Computed values

r2SCAN gives Sc6P2Se3S in C2/m, no. 12 a 450 nm reflectance of 25 %, a 550 nm reflectance of 20 %, a 633 nm reflectance of 22 % and a 650 nm reflectance of 23 %.